Relaxed structures from a DFT study of these cases:
- C on O's site with added F near the interface of amorphous SiO2 on amorphous InGaZnO4
- C on O's site near the interface of amorphous SiO2 on amorphous InGaZnO4

They can include metastable forms and reference structures, such as a clean host or a free molecule. Learned potentials proposed many of the starting structures, and made any amorphous part.

A periodic cell (CGa20In20O149Si35Zn20), relaxed in HSE06:
245
Lattice="11 0 0 0 11 0 0 0 26.3236" pbc="T T T"
O 6.858 4.574 0.023
Si 9.288 10.099 0.068
O 4.722 10.346 0.065
O 7.595 9.988 0.154
O 9.719 0.578 0.353
O 6.683 1.924 0.395
O 1.561 7.516 0.523
Zn 8.825 2.18 0.593
O 4.615 3.805 0.557
Zn 0.446 5.832 0.559
Ga 6.261 0.186 0.721
O 2.162 2.511 0.711
O 2.095 10.447 0.827
In 5.394 5.832 0.937
O 9.545 6.088 0.981
O 6.648 7.489 1.126
O 9.987 9.091 1.157
In 8.63 7.629 1.869
Ga 0.97 8.773 1.9
Zn 3.031 3.886 1.973
O 9.084 3.281 2.147
In 1.959 1.038 2.203
O 1.105 4.773 2.151
O 6.093 10.808 2.488
O 4.361 5.435 2.706
Zn 4.667 9.414 2.718
Ga 10.733 3.651 2.815
O 2.767 8.493 2.837
O 0.027 7.539 3.083
O 6.018 2.862 3.185
O 0.774 10.266 3.162
O 0.465 2.037 3.257
O 3.563 10.968 3.343
O 3.158 2.539 3.43
Zn 7.903 2.599 3.487
O 8.201 8.574 3.642
Ga 5.624 4.538 3.805
Zn 3.72 7.028 3.763
Zn 7.513 10.354 3.811
O 7.066 5.675 3.914
Zn 0.886 5.958 3.85
In 5.098 1.224 4.059
O 8.597 0.919 4.19
Ga 2.301 9.88 4.151
O 5.185 8.259 4.266
O 10.418 4.619 4.42
In 10.674 0.653 4.604
Zn 6.913 7.456 4.838
In 10.018 8.233 4.764
O 2.468 6.178 4.967
Ga 2.592 2.188 5.166
O 6.306 10.921 5.28
O 1.734 0.555 5.413
In 8.488 5.009 5.362
O 7.435 3.238 5.514
O 4.843 4.566 5.464
O 2.678 9.068 5.71
O 10.153 9.991 5.724
O 8.697 6.996 5.836
O 4.221 1.738 5.936
Zn 5.163 9.385 5.946
O 1.891 3.601 6.135
O 0.293 7.183 6.125
O 10.194 1.944 6.216
Zn 10.944 3.741 6.19
In 8.022 1.29 6.312
Ga 3.207 4.957 6.282
Ga 2.034 7.553 6.512
Ga 5.727 3.592 6.805
O 6.33 8.017 6.903
O 9.588 4.829 7.253
In 2.223 10.554 7.279
O 3.279 6.476 7.4
O 6.274 1.942 7.476
Ga 10.1 6.689 7.477
O 4.342 10.125 7.563
Ga 4.763 0.928 7.743
O 6.681 4.962 7.705
Zn 10.058 9.98 7.656
O 4.011 3.954 7.808
O 8.076 10.704 7.832
Zn 5.429 6.577 8.014
Ga 7.585 8.858 7.95
Zn 10.623 1.774 8.182
O 9.324 8.224 8.223
O 1.778 8.661 8.227
O 0.487 0.055 8.336
O 8.739 2.236 8.391
O 3.009 1.266 8.454
Ga 2.623 3.066 8.59
Ga 8.064 4.012 8.609
O 0.507 6.206 8.717
O 0.791 3.287 8.815
Ga 7.319 1.187 9.329
In 2.397 7.028 9.41
O 5.545 0.491 9.501
Ga 10.916 4.731 9.612
O 4.619 7.463 9.577
O 6.996 8.857 9.695
O 6.907 3.04 9.811
O 9.071 5.035 9.829
In 4.95 9.501 9.798
Zn 1.049 9.627 9.929
O 3.283 3.064 10.409
Zn 5.18 3.516 10.51
O 10.399 10.3 10.643
O 3.059 10.1 10.717
O 3.209 5.751 10.764
In 3.008 1.097 10.947
In 8.566 9.403 10.897
O 8.071 0.627 11.01
O 5.989 5.249 11.153
O 1.477 8.103 11.172
O 0.509 5.025 11.335
O 9.813 2.656 11.414
Ga 8.467 5.832 11.419
Ga 4.687 6.58 11.474
Ga 10.374 0.904 11.588
Zn 2.376 4.304 11.635
O 9.279 7.418 11.581
In 7.77 2.842 11.809
O 1.159 1.466 11.884
O 5.641 2.2 11.984
O 4.766 8.381 12.112
C 7 4.922 12.188
In 0.267 6.93 12.411
Zn 10.836 3.771 12.691
O 7.536 9.318 12.731
In 2.727 8.946 12.766
O 3.534 1.087 13.017
Zn 7.828 0.24 13.178
O 9.877 10.989 13.209
O 4.353 5.734 13.251
Si 5.083 1.512 13.352
O 2.149 4.293 13.534
O 5.886 0.092 13.556
O 10.062 5.501 13.568
O 2.064 6.99 13.585
Ga 5.752 9.166 13.552
Zn 8.529 7.956 13.699
O 10.427 8.394 13.754
O 1.32 10.26 13.812
O 8.179 2.057 13.867
In 1.684 1.498 13.975
In 5.936 4.422 14.009
Si 2.909 5.655 14.027
Si 10.751 9.932 14.1
O 10.815 2.566 14.192
O 5.188 2.599 14.512
O 4.03 9.236 14.515
O 6.67 7.892 14.618
Si 9.354 2.491 14.903
Si 9.683 5.405 15.152
O 8.95 3.994 15.395
O 8.63 6.626 15.464
O 3.253 5.678 15.603
O 10.229 10.127 15.626
O 6.262 5.406 15.708
Si 6.993 6.794 15.779
O 2.149 1.86 15.871
O 10.98 5.547 16.092
Si 4.017 9.653 16.1
O 9.497 1.568 16.213
O 5.287 10.627 16.275
O 2.687 10.406 16.604
O 7.789 10.692 16.611
Si 9.366 0.023 16.654
O 4.315 3.724 17.046
Si 2.435 0.94 17.131
Si 3.509 5.107 17.086
O 4.263 8.392 17.056
O 6.698 7.391 17.246
Si 6.4 0.184 17.282
O 6.232 1.792 17.394
Si 0.498 5.448 17.618
O 2.016 4.903 17.713
Si 4.883 2.523 17.942
Si 5.233 7.464 17.95
O 3.724 1.4 18.01
O 4.398 6.087 18.035
O 9.908 10.752 18.141
O 1.206 0.981 18.172
O 0.461 6.952 18.233
O 10.496 4.504 18.472
O 6.266 10.566 18.771
Si 10.883 0.699 19.017
O 10.022 2.037 19.299
O 5.258 3.091 19.414
O 5.606 8.09 19.402
O 2.483 8.085 19.579
Si 1.033 7.362 19.677
Si 10.279 3.55 19.758
Si 5.717 9.626 19.947
O 0.277 0.005 20.408
O 0.037 8.384 20.434
O 4.188 9.95 20.382
O 3.065 4.053 20.48
O 1.22 6.026 20.554
O 0.601 3.513 20.676
Si 4.644 3.849 20.68
O 9.049 4.081 20.684
O 5.25 5.34 20.872
Si 3.208 8.768 20.866
Si 1.694 4.595 21.101
Si 0.505 9.688 21.29
O 6.593 9.817 21.279
O 3.947 7.601 21.722
O 2.047 9.471 21.735
O 4.914 2.994 22.021
Si 4.951 6.387 22.065
Si 8.762 3.952 22.268
O 6.392 6.973 22.448
O 7.492 3.005 22.531
O 1.831 4.761 22.697
O 10.698 9.836 22.654
O 8.814 8.035 22.825
Si 6.648 10.374 22.811
O 5.987 0.841 22.945
Si 6.053 2.439 23.013
O 10.104 3.433 23.001
O 8.463 5.404 22.97
O 8.229 10.595 23.12
Si 7.786 6.865 23.208
O 4.308 5.539 23.311
Si 9.341 9.469 23.393
Si 2.86 5.063 23.89
O 5.99 9.363 23.858
O 5.742 2.946 24.521
Si 10.522 3.467 24.569
O 2.345 6.349 24.746
O 0.683 2.377 24.833
O 2.916 3.691 24.761
O 7.545 6.905 24.82
O 9.646 9.406 24.969
O 2.926 0.919 25.109
O 2.821 9.098 25.081
O 10.858 4.957 25.156
O 9.091 3.213 25.323
Si 2.199 2.371 25.42
In 6.174 8.459 25.636
In 8.679 5.29 25.661
Si 2.751 7.59 25.709
Si 3.13 10.49 25.897
Si 5.92 3.248 26.096
O 4.302 7.293 26.182

A periodic cell (CGa20In20O149Si35Zn20), relaxed in HSE06:
245
Lattice="11 0 0 0 11 0 0 0 26.3236" pbc="T T T"
O 6.872 4.559 0.01
O 4.745 10.323 0.034
Si 9.305 10.074 0.08
O 7.613 9.963 0.152
O 9.734 0.553 0.376
O 6.704 1.906 0.387
O 4.634 3.779 0.549
O 1.558 7.497 0.511
Zn 8.843 2.16 0.591
Zn 0.443 5.809 0.578
Ga 6.279 0.166 0.696
O 2.178 2.495 0.702
O 2.12 10.44 0.802
In 5.396 5.809 0.925
O 9.537 6.061 0.978
O 6.636 7.476 1.133
O 9.992 9.059 1.168
In 8.62 7.605 1.861
Ga 0.967 8.728 1.9
Zn 3.025 3.867 1.967
In 1.954 1.01 2.186
O 9.084 3.243 2.165
O 1.094 4.741 2.167
O 6.099 10.784 2.46
O 4.355 5.404 2.693
Zn 4.673 9.376 2.693
Ga 10.733 3.611 2.833
O 2.772 8.459 2.817
O 0.04 7.483 3.078
O 0.787 10.24 3.126
O 6.035 2.841 3.174
O 0.465 1.996 3.257
O 3.566 10.935 3.311
O 3.155 2.523 3.426
Zn 7.905 2.527 3.483
O 8.215 8.547 3.645
Ga 5.605 4.508 3.797
Zn 3.709 6.998 3.756
Zn 7.491 10.313 3.803
O 7.061 5.624 3.917
Zn 0.876 5.907 3.89
In 5.093 1.196 3.999
Ga 2.304 9.848 4.128
O 8.614 0.856 4.212
O 5.189 8.218 4.238
O 10.424 4.537 4.464
In 10.698 0.614 4.615
Zn 6.91 7.414 4.829
In 10.03 8.172 4.757
O 2.482 6.129 4.968
Ga 2.619 2.181 5.173
O 6.258 10.887 5.233
O 1.783 0.54 5.375
In 8.481 4.956 5.353
O 7.401 3.177 5.548
O 4.831 4.543 5.468
O 2.669 9.017 5.681
O 10.429 9.886 5.718
O 8.689 6.953 5.81
O 4.305 1.83 5.884
Zn 5.145 9.35 5.917
O 0.296 7.064 6.108
O 1.922 3.56 6.219
In 8.026 1.231 6.319
O 10.203 1.859 6.269
Zn 10.939 3.66 6.268
Ga 3.217 4.935 6.296
Ga 2.022 7.516 6.522
Ga 5.737 3.503 6.748
O 6.303 7.97 6.879
In 2.115 10.482 7.241
O 9.543 4.785 7.253
O 3.289 6.431 7.41
O 6.241 1.815 7.497
Ga 10.098 6.628 7.475
O 4.317 10.086 7.534
Zn 10.057 9.866 7.618
O 8.142 10.566 7.627
Ga 4.634 0.908 7.651
O 6.626 4.935 7.665
O 4.051 3.899 7.922
Ga 7.576 8.798 7.921
Zn 5.354 6.593 7.96
O 2.87 1.25 8.166
O 9.299 8.13 8.223
O 1.762 8.6 8.185
Zn 10.502 1.668 8.289
O 8.628 2.231 8.385
O 0.421 10.96 8.406
Ga 2.513 2.983 8.54
Ga 8.032 4.03 8.581
O 0.508 6.143 8.711
O 0.683 3.236 8.798
Ga 7.036 1.342 9.279
In 2.346 7.021 9.444
O 5.245 0.588 9.534
Ga 10.883 4.697 9.626
O 4.572 7.479 9.578
O 6.718 3.158 9.745
O 6.953 8.979 9.65
In 4.866 9.52 9.738
O 9.045 5.017 9.824
Zn 4.965 3.988 9.915
Zn 1.064 9.782 10.039
O 3.243 3.033 10.315
O 3.252 5.663 10.71
O 7.792 0.709 10.848
O 3.029 10.211 10.782
O 10.397 10.441 10.815
In 8.472 9.672 10.874
In 3.515 1.174 11.149
O 5.983 5.332 11.089
O 1.465 8.123 11.143
O 0.482 5.027 11.351
Ga 8.409 5.825 11.397
O 9.716 2.591 11.455
Ga 4.66 6.617 11.488
Zn 2.311 4.216 11.579
O 9.183 7.431 11.597
In 7.586 2.723 11.739
Ga 10.603 1.005 11.808
O 1.329 1.688 11.989
O 5.442 2.016 12.024
C 6.951 4.842 12.106
O 4.751 8.425 12.116
In 0.218 6.982 12.402
Zn 10.606 3.84 12.645
O 7.542 9.462 12.728
In 2.72 8.999 12.788
O 4.374 5.785 13.243
O 3.544 0.982 13.317
O 9.918 0.081 13.355
Zn 7.901 0.241 13.527
Si 5.094 1.47 13.527
O 2.285 4.203 13.528
O 2.044 6.923 13.53
O 10.02 5.554 13.602
Zn 8.519 7.979 13.552
Ga 5.758 9.186 13.567
O 10.387 8.425 13.749
O 5.95 0.095 13.789
O 1.339 10.191 13.784
O 8.165 2.129 13.911
In 1.834 2.009 14.035
In 5.965 4.463 13.983
Si 2.938 5.644 14.008
Si 10.801 9.937 14.149
O 10.794 2.71 14.194
O 6.739 7.847 14.492
O 5.245 2.656 14.573
O 4.064 9.194 14.554
Si 9.357 2.558 14.938
Si 9.682 5.453 15.202
O 8.948 4.043 15.472
O 3.262 5.657 15.586
O 8.657 6.665 15.574
O 6.281 5.442 15.686
Si 7.018 6.83 15.749
O 10.296 10.102 15.692
O 2.071 2.022 16.004
O 0.021 5.571 16.092
Si 3.996 9.681 16.117
O 9.556 1.578 16.201
O 5.303 10.587 16.35
O 2.685 10.514 16.532
O 7.824 10.729 16.564
Si 9.412 0.037 16.663
O 4.349 3.734 17.055
Si 3.532 5.111 17.079
O 6.619 7.522 17.145
O 4.138 8.437 17.123
Si 2.425 1.002 17.163
Si 6.443 0.181 17.296
O 6.252 1.786 17.4
Si 0.53 5.475 17.62
O 2.044 4.917 17.718
Si 5.193 7.516 17.923
O 3.74 1.421 18.03
Si 4.911 2.53 17.95
O 4.423 6.104 18.007
O 1.231 0.946 18.245
O 0.508 6.977 18.238
O 9.893 10.785 18.173
O 10.517 4.541 18.476
O 6.367 10.571 18.794
Si 10.878 0.716 19.054
O 10.032 2.071 19.3
O 5.301 3.103 19.417
O 5.628 8.1 19.38
O 2.531 8.107 19.591
Si 1.085 7.38 19.682
Si 10.296 3.582 19.756
Si 5.775 9.625 19.946
O 0.088 8.398 20.445
O 4.251 9.973 20.384
O 0.226 0.028 20.462
O 3.088 4.031 20.471
O 1.276 6.039 20.552
O 0.617 3.532 20.672
Si 4.669 3.852 20.678
O 9.072 4.118 20.693
O 5.248 5.355 20.869
Si 3.254 8.804 20.869
Si 1.726 4.597 21.091
Si 0.535 9.703 21.308
O 6.651 9.783 21.283
O 3.981 7.634 21.738
O 2.092 9.531 21.719
O 4.944 2.998 22.019
Si 4.967 6.399 22.067
Si 8.788 3.956 22.274
O 6.42 6.962 22.445
O 7.521 3.003 22.524
O 1.859 4.751 22.688
O 10.753 9.797 22.693
O 8.843 8.021 22.837
Si 6.695 10.361 22.806
O 6.031 0.831 22.917
Si 6.084 2.429 23
O 10.128 3.428 23.001
O 8.483 5.394 23.009
O 8.275 10.583 23.125
Si 7.804 6.862 23.22
O 4.327 5.548 23.313
Si 9.379 9.45 23.407
Si 2.881 5.057 23.884
O 6.028 9.36 23.856
O 5.767 2.922 24.512
Si 10.545 3.45 24.569
O 2.35 6.339 24.736
O 0.708 2.361 24.824
O 2.938 3.685 24.757
O 7.552 6.905 24.83
O 9.674 9.385 24.984
O 2.957 0.913 25.091
O 2.834 9.082 25.067
O 10.876 4.938 25.165
O 9.114 3.189 25.322
Si 2.225 2.36 25.41
In 8.692 5.272 25.641
In 6.172 8.446 25.634
Si 2.753 7.577 25.701
Si 3.149 10.478 25.875
Si 5.94 3.229 26.086
O 4.303 7.277 26.179

A periodic cell (CGa20In20O149Si35Zn20, charge -1, net moment 1 μB), relaxed in HSE06:
245
Lattice="11 0 0 0 11 0 0 0 26.3236" pbc="T T T"
O 6.872 4.559 0.002
Si 9.302 10.071 0.081
O 7.613 9.969 0.158
O 9.742 0.552 0.35
O 6.702 1.901 0.379
O 4.635 3.777 0.535
O 1.547 7.504 0.516
Zn 8.834 2.149 0.586
Zn 0.441 5.806 0.583
Ga 6.267 0.164 0.7
O 2.168 2.507 0.696
O 2.146 10.475 0.79
In 5.394 5.804 0.936
O 9.538 6.056 0.984
O 6.663 7.448 1.11
O 9.986 9.054 1.165
In 8.634 7.595 1.892
Ga 0.921 8.71 1.931
Zn 2.98 3.88 1.974
In 1.906 1.014 2.184
O 9.028 3.232 2.157
O 1.044 4.736 2.172
O 6.047 10.774 2.453
O 4.302 5.403 2.67
Zn 4.616 9.382 2.741
Ga 10.671 3.614 2.839
O 2.706 8.463 2.834
O 10.95 7.482 3.09
O 0.744 10.254 3.097
O 0.4 1.993 3.247
O 5.973 2.84 3.155
O 3.512 10.931 3.322
O 3.099 2.519 3.407
Zn 7.847 2.533 3.488
O 8.168 8.574 3.637
Ga 5.543 4.504 3.795
Zn 3.641 6.989 3.758
Zn 7.413 10.318 3.845
O 7.005 5.61 3.889
Zn 0.786 5.9 3.916
In 5.035 1.197 3.99
O 8.552 0.854 4.229
Ga 2.23 9.868 4.151
O 5.131 8.195 4.253
O 10.34 4.536 4.457
In 10.636 0.631 4.634
Zn 6.835 7.401 4.826
In 9.946 8.18 4.79
O 2.403 6.144 4.943
Ga 2.564 2.209 5.164
O 6.139 10.865 5.232
O 1.741 0.558 5.346
In 8.403 4.97 5.377
O 7.318 3.177 5.522
O 4.75 4.587 5.452
O 2.612 9.011 5.691
O 10.565 9.857 5.71
O 8.56 6.983 5.788
O 4.271 1.897 5.855
Zn 5.056 9.3 5.966
O 0.182 7.032 6.115
O 1.847 3.586 6.167
In 7.965 1.287 6.349
O 10.129 1.87 6.293
Zn 10.879 3.67 6.304
Ga 3.134 4.971 6.303
Ga 1.892 7.535 6.528
Ga 5.638 3.53 6.727
O 6.227 7.954 6.966
O 9.49 4.807 7.229
In 1.994 10.492 7.228
O 3.002 6.39 7.448
O 8.187 10.52 7.41
O 6.152 1.849 7.528
Ga 10.047 6.618 7.543
O 4.234 10.143 7.525
Ga 4.521 0.965 7.603
O 6.611 4.912 7.622
Zn 10.056 9.842 7.598
O 3.966 3.887 7.894
Ga 7.538 8.861 7.87
O 2.746 1.284 8.038
O 9.232 8.134 8.228
O 1.605 8.639 8.188
O 0.327 0 8.439
Zn 10.376 1.678 8.355
O 8.493 2.248 8.413
Zn 5.732 6.648 8.418
Ga 2.412 2.977 8.538
Ga 7.94 4.035 8.608
O 0.584 3.264 8.751
O 0.405 6.161 8.798
Ga 6.814 1.477 9.351
In 2.312 6.981 9.413
O 5.055 0.709 9.546
O 4.348 7.655 9.527
O 6.866 9.131 9.575
Ga 10.793 4.681 9.668
In 4.763 9.634 9.683
Zn 4.805 4.092 9.833
O 8.968 4.985 9.808
O 6.581 3.294 9.865
Zn 1.003 9.704 10.018
O 3.135 2.982 10.29
O 6.306 6.161 10.379
O 3.488 5.545 10.591
O 7.684 0.696 10.768
O 2.956 10.202 10.814
In 8.406 9.657 10.87
O 10.364 10.352 10.862
O 1.433 8.022 11.105
In 3.441 1.172 11.241
Ga 7.974 5.865 11.193
Ga 4.802 6.719 11.334
O 9.781 2.432 11.403
O 0.483 4.959 11.363
Zn 2.319 4.254 11.536
O 9.03 7.356 11.566
In 7.657 2.551 11.823
Ga 10.679 0.899 11.868
O 1.389 1.576 12.046
O 5.452 2.001 12.077
O 4.78 8.463 12.109
In 0.156 6.912 12.357
Zn 10.321 3.863 12.595
C 7.615 4.559 12.558
In 2.74 8.913 12.746
O 7.566 9.477 12.762
O 4.576 5.756 13.101
O 9.992 0.009 13.421
O 3.56 0.989 13.408
O 2.174 6.849 13.397
Zn 8.5 7.872 13.449
O 2.489 4.173 13.468
Si 5.12 1.451 13.578
Ga 5.781 9.174 13.571
O 10.148 5.536 13.676
O 10.367 8.336 13.725
O 5.973 0.075 13.833
Zn 7.962 0.126 13.756
O 1.383 10.011 13.82
Si 3.131 5.631 13.897
In 6.11 4.394 14.028
O 8.244 1.984 14.073
In 1.88 2.124 14.051
O 10.83 2.725 14.135
Si 10.842 9.818 14.17
O 6.778 7.797 14.463
O 5.301 2.628 14.632
O 4.118 9.157 14.579
Si 9.471 2.507 14.995
Si 9.744 5.424 15.24
O 3.412 5.659 15.492
O 9.062 3.987 15.553
O 8.683 6.602 15.614
O 6.275 5.447 15.726
Si 7.056 6.812 15.745
O 10.335 9.978 15.724
O 2.067 2.062 16.038
O 0.078 5.598 16.126
Si 4.051 9.693 16.116
O 9.783 1.52 16.24
O 5.373 10.582 16.369
O 2.75 10.553 16.505
O 7.907 10.775 16.548
Si 9.517 10.987 16.676
O 4.417 3.744 17.039
Si 3.636 5.139 17.007
O 6.662 7.575 17.113
Si 2.469 1.022 17.161
O 4.167 8.479 17.169
Si 6.516 0.191 17.295
O 6.314 1.792 17.417
Si 0.618 5.491 17.627
O 2.146 4.975 17.657
Si 4.966 2.543 17.939
Si 5.25 7.545 17.91
O 3.79 1.443 18.023
O 4.502 6.123 17.969
O 9.96 10.736 18.201
O 1.303 0.906 18.276
O 0.565 6.987 18.265
O 10.637 4.53 18.495
O 6.457 10.568 18.791
Si 10.937 0.695 19.066
O 10.096 2.058 19.29
O 5.347 3.121 19.411
O 5.695 8.1 19.378
O 2.583 8.115 19.611
Si 1.142 7.383 19.705
Si 10.36 3.567 19.756
Si 5.842 9.626 19.936
O 4.317 9.981 20.373
O 0.259 0.031 20.494
O 3.115 4.009 20.466
O 0.151 8.395 20.483
O 1.332 6.031 20.557
O 0.654 3.517 20.709
Si 4.698 3.853 20.672
O 9.115 4.1 20.669
O 5.254 5.363 20.874
Si 3.312 8.826 20.875
Si 1.766 4.588 21.102
Si 0.591 9.71 21.336
O 6.708 9.786 21.279
O 2.156 9.565 21.725
O 4.023 7.655 21.754
O 4.972 2.994 22.011
Si 4.996 6.409 22.074
Si 8.816 3.961 22.25
O 6.455 6.966 22.428
O 7.544 3.014 22.506
O 1.902 4.76 22.694
O 10.814 9.785 22.726
O 8.877 8.03 22.821
Si 6.75 10.365 22.801
O 6.076 0.831 22.909
Si 6.115 2.43 22.992
O 10.144 3.431 22.997
O 8.517 5.407 22.962
O 8.332 10.598 23.107
Si 7.84 6.868 23.203
O 4.359 5.566 23.329
Si 9.417 9.451 23.409
O 6.096 9.355 23.849
Si 2.911 5.073 23.897
O 5.791 2.923 24.501
Si 10.552 3.459 24.567
O 2.368 6.351 24.744
O 0.722 2.376 24.81
O 2.957 3.697 24.76
O 7.58 6.899 24.81
O 9.671 9.371 24.989
O 2.97 0.932 25.07
O 2.829 9.092 25.066
O 10.878 4.949 25.158
O 9.124 3.191 25.321
Si 2.235 2.373 25.407
In 6.191 8.445 25.637
In 8.693 5.272 25.653
Si 2.752 7.592 25.717
Si 3.16 10.497 25.861
Si 5.943 3.229 26.081
O 4.303 7.295 26.198
O 4.763 10.331 26.301

A periodic cell (CGa20In20O149Si35Zn20, charge -2), relaxed in HSE06:
245
Lattice="11 0 0 0 11 0 0 0 26.3236" pbc="T T T"
Si 9.335 10.023 0.085
O 7.649 9.927 0.17
O 9.787 0.501 0.345
O 6.732 1.847 0.364
O 4.675 3.732 0.545
O 1.546 7.456 0.533
Zn 8.857 2.089 0.577
Zn 0.466 5.736 0.578
Ga 6.287 0.116 0.708
O 2.182 2.467 0.691
O 2.246 10.47 0.796
In 5.419 5.751 0.979
O 9.566 5.997 0.953
O 6.696 7.387 1.093
O 10.023 8.993 1.151
In 8.678 7.531 1.871
Zn 2.93 3.835 1.994
Ga 0.879 8.611 1.984
O 8.992 3.169 2.144
In 1.897 0.961 2.19
O 1.004 4.663 2.179
O 5.997 10.683 2.437
O 4.229 5.338 2.656
Zn 4.546 9.315 2.745
Ga 10.627 3.537 2.852
O 2.655 8.39 2.854
O 5.91 2.72 3.123
O 10.886 7.401 3.131
O 0.729 10.199 3.067
O 0.358 1.913 3.233
O 3.047 2.454 3.408
O 3.479 10.853 3.368
Zn 7.802 2.486 3.48
O 8.157 8.53 3.564
O 6.939 5.468 3.739
Ga 5.463 4.381 3.76
Zn 3.564 6.91 3.782
Zn 7.394 10.251 3.81
Zn 0.714 5.8 3.938
In 5.011 1.099 4.019
O 8.518 0.785 4.186
Ga 2.172 9.81 4.185
O 5.068 8.118 4.25
O 10.276 4.458 4.457
In 10.592 0.534 4.618
Zn 6.771 7.303 4.563
In 9.851 8.028 4.872
O 2.321 6.068 4.96
Ga 2.512 2.126 5.165
O 6.144 10.771 5.232
O 1.69 0.472 5.349
O 4.683 4.498 5.415
In 8.311 4.911 5.365
O 7.275 3.092 5.466
O 8.323 6.92 5.659
O 2.524 8.901 5.697
O 10.538 9.736 5.662
O 4.216 1.808 5.847
Zn 5.093 9.206 6.013
O 1.79 3.506 6.16
O 0.066 6.877 6.234
In 7.926 1.187 6.322
O 10.076 1.772 6.266
Zn 10.816 3.581 6.346
Ga 3.084 4.893 6.316
Ga 1.793 7.434 6.547
Ga 5.58 3.46 6.711
O 6.166 7.935 7.1
O 9.405 4.724 7.19
In 1.997 10.384 7.242
O 8.215 10.422 7.397
O 6.113 1.77 7.47
O 6.569 4.86 7.528
O 2.944 6.314 7.459
O 4.183 10.074 7.518
Ga 4.481 0.893 7.616
Zn 10.078 9.678 7.57
Ga 10.1 6.406 7.813
O 3.917 3.816 7.857
Ga 7.535 8.79 7.934
O 2.711 1.213 8.044
O 9.217 7.994 8.209
O 1.499 8.518 8.185
Zn 10.318 1.554 8.334
O 8.437 2.192 8.365
Zn 5.668 6.606 8.436
O 0.31 10.896 8.387
Ga 2.336 2.913 8.503
Ga 7.922 4.018 8.514
O 0.507 3.141 8.695
O 0.405 5.863 8.999
Ga 6.798 1.443 9.297
In 2.236 6.896 9.442
O 5.065 0.66 9.519
O 4.261 7.65 9.571
O 6.892 9.186 9.63
O 6.502 3.282 9.748
O 8.914 5.042 9.694
Zn 4.715 4.075 9.833
In 4.766 9.603 9.766
Ga 10.656 4.297 9.955
Zn 0.97 9.727 10.046
O 3.048 2.997 10.248
O 6.252 6.159 10.341
O 3.452 5.521 10.637
O 7.684 0.799 10.798
O 2.931 10.251 10.84
O 10.348 10.524 10.79
In 8.437 9.72 10.907
O 9.89 2.685 11.031
Ga 7.936 5.871 11.144
O 1.409 8.064 11.09
In 3.385 1.223 11.269
Ga 4.775 6.732 11.34
O 8.96 7.421 11.512
In 7.517 2.712 11.649
Zn 2.214 4.242 11.562
O 0.379 4.958 11.55
Ga 10.665 1.141 11.716
O 1.381 1.738 12.025
O 5.327 2.081 11.998
O 4.821 8.544 12.077
In 0.168 6.961 12.359
C 7.895 4.563 12.557
In 2.756 8.973 12.74
Zn 9.869 4.131 12.751
O 7.606 9.608 12.801
O 4.672 5.836 13.099
O 10.024 0.254 13.289
O 2.26 6.927 13.366
Zn 8.532 7.927 13.405
O 3.509 1.135 13.465
Si 5.078 1.582 13.543
O 2.559 4.256 13.477
O 10.362 8.561 13.533
Ga 5.825 9.274 13.549
Zn 7.95 0.317 13.682
O 1.406 10.153 13.741
O 5.939 0.199 13.762
Si 3.221 5.704 13.876
O 10.17 5.88 13.857
In 1.811 2.288 14.047
In 6.365 4.465 14.006
Si 10.842 10.023 14.015
O 10.758 2.903 14.082
O 8.21 2.083 14.256
O 6.858 7.881 14.454
O 5.359 2.773 14.553
O 4.168 9.228 14.572
Si 9.478 2.652 15.06
Si 9.775 5.605 15.38
O 3.446 5.755 15.487
O 9.117 4.14 15.649
O 10.324 10.148 15.574
O 6.328 5.555 15.702
Si 7.089 6.932 15.775
O 8.714 6.743 15.856
O 2.032 2.196 16.044
Si 4.083 9.797 16.094
O 0.145 5.694 16.218
O 9.873 1.655 16.289
O 5.437 10.64 16.361
O 2.796 10.698 16.431
Si 9.578 0.103 16.629
O 7.969 10.872 16.598
O 4.513 3.846 17.018
Si 3.687 5.216 16.983
Si 2.501 1.144 17.127
O 6.601 7.734 17.088
O 4.113 8.612 17.194
Si 6.562 0.264 17.3
O 6.369 1.868 17.405
O 2.222 4.995 17.678
Si 0.701 5.52 17.692
Si 5.028 2.631 17.912
Si 5.21 7.666 17.9
O 3.838 1.55 17.97
O 4.508 6.226 17.957
O 10.089 10.755 18.122
O 1.396 0.98 18.3
O 0.652 7.005 18.353
O 10.718 4.542 18.543
O 6.455 10.658 18.809
Si 0.016 0.705 19.041
O 10.149 2.049 19.306
O 5.404 3.181 19.399
O 5.673 8.185 19.379
O 2.653 8.155 19.693
Si 10.404 3.558 19.774
Si 1.232 7.386 19.787
Si 5.864 9.697 19.949
O 0.317 0.003 20.459
O 3.136 3.925 20.474
O 4.359 10.054 20.459
O 1.452 6.022 20.608
O 0.222 8.367 20.58
Si 4.724 3.859 20.671
O 9.142 4.082 20.671
O 0.675 3.516 20.756
O 5.197 5.396 20.878
Si 3.37 8.881 20.954
Si 1.82 4.553 21.13
O 6.77 9.802 21.273
Si 0.639 9.726 21.368
O 4.083 7.711 21.835
O 2.199 9.612 21.793
O 5.033 3.002 22.003
Si 5.021 6.426 22.104
Si 8.857 3.939 22.254
O 6.511 6.928 22.405
O 7.587 2.994 22.519
O 1.968 4.718 22.72
O 10.831 9.836 22.738
O 8.919 8.024 22.808
Si 6.782 10.35 22.809
O 6.098 0.813 22.913
Si 6.152 2.414 22.995
O 10.179 3.395 22.992
O 8.573 5.39 22.965
O 8.357 10.593 23.137
Si 7.888 6.854 23.198
O 4.405 5.576 23.365
Si 9.446 9.445 23.414
O 6.14 9.31 23.834
Si 2.961 5.051 23.929
O 5.821 2.899 24.5
Si 10.594 3.415 24.561
O 0.772 2.339 24.786
O 3.009 3.671 24.781
O 2.396 6.319 24.77
O 7.62 6.878 24.799
O 3.018 0.906 25.05
O 9.701 9.327 24.989
O 10.917 4.905 25.143
O 2.845 9.053 25.078
O 9.169 3.14 25.316
Si 2.277 2.339 25.406
In 8.714 5.222 25.629
In 6.206 8.408 25.641
Si 2.767 7.562 25.752
Si 3.212 10.471 25.845
Si 5.976 3.189 26.085
O 4.314 7.265 26.244
O 4.825 10.288 26.23
O 6.904 4.519 26.32
